r2SCAN run on Nb3WMo2 in Cm, (010) surface, 8.0 Å film finished: workfunction = 3.8 eV
r2SCAN run on (010) Sc3Mn2PdGe3 surface in No. 38, 5.6 Å film (remark: not the ground state; doubtful) finished: workfunction = 3.5 eV
PBEsol run on SiS, neutral S-on-Si antisite in a sheet, 48-atom cell (remark: doubtful) finished: workfunction = 5.6 eV
HSE12s run on Rh4NiZn, thin (100)-oriented layer, about 13 Å thick (on the ordered crystal's own axes), with Co for the outermost Ni (remark: doubtful) finished: workfunction = 4.7 eV
MS-PBEl run on (100) Y3Pd2 surface in No. 127, 7.7 Å film finished: workfunction = 3.1 eV
PBEsol run on (10-10) YAu4Zn3 surface in No. 166, 5.1 Å film finished: workfunction = 4.2 eV
r2SCAN+D3(BJ) run on CuCN2 in No. 63, 2D form, 2 layers finished: workfunction = 5.4 eV
EV93 run on Sc2AlN3, thin (100)-oriented layer, about 11 Å thick ({211} on the underlying cubic axes), with In for the outermost Sc finished: workfunction = 4.5 eV
SCAN+rVV10 run on CaCu2Si in R-3m, (10-10) surface, 3.5 Å film (remark: doubtful) finished: workfunction = 3.2 eV
r2SCAN run on (100) CaIrNiP2 surface in No. 119, 3.9 Å film finished: workfunction = 3.9 eV
BEEF-vdW run on (100) PdAl3 surface in No. 62, 16.8 Å film finished: workfunction = 4.3 eV
PBEsol run on Sr2AgGa in P4/mmm, (110) surface, 5.4 Å film finished: workfunction = 2.6 eV
r2SCAN run on (010) Ag2InSe2S surface in No. 9, 18.7 Å film finished: workfunction = 6.0 eV
r2SCAN run on (001) Sc2InN surface in No. 63, 11.2 Å film finished: workfunction = 3.3 eV
r2SCAN run on (110) PtCu4 surface in No. 139, 7.7 Å film finished: workfunction = 4.9 eV
HSE06 run on Mg2Sc3Pd4 in P-3m1, (10-10) surface, 7.9 Å film finished: workfunction = 3.5 eV
PBEsol run on (110) MgSc4Ag5 surface in No. 123, 9.4 Å film finished: workfunction = 3.7 eV
LDA run on PdTe, (11-20) film, about 10 Å thick, with Ni for the outermost Pd finished: workfunction = 4.6 eV
TM run on ZrSnSe4 in No. 12, 2D form, 1 layer (remark: doubtful) finished: workfunction = 6.0 eV
WC run on BaAuSn, thin (100)-oriented layer, about 10 Å thick (on the ordered crystal's own axes), with Pb for the outermost Sn (remark: doubtful) finished: workfunction = 3.2 eV
r2SCAN run on TiFe2Rh, thin (110)-oriented layer, about 8 Å thick (remark: doubtful) finished: workfunction = 4.5 eV
PBEsol run on ZrNbGa in P4/nmm, (100) surface, 5.7 Å film finished: workfunction = 3.7 eV
HSE06 run on YbAl2Ge2, thin (0001)-oriented layer, about 14 Å thick, with In for the outermost Al finished: workfunction = 3.5 eV
r2SCAN+rVV10 run on (10-10) Sc4Pd2AgIn surface in No. 166, 6.8 Å film finished: workfunction = 3.6 eV